Simulation summary

At the GGA-PBE level, HfNbC2 [P-6m2] (on the lattice of TiNbC2) shows a lowest optical phonon at the zone centre (negative if imaginary) of 116.2 cm⁻¹.
According to r²SCAN, BaAl2ZrO6 [P4/mmm] has a density of 6.007 g/cm³, a mean distance to the nearest neighbour of 1.998 Å, a lattice constant a of 3.744 Å, a lattice constant c of 7.463 Å and a mean distance from the Zr site to its 12 nearest neighbours of 2.519 Å.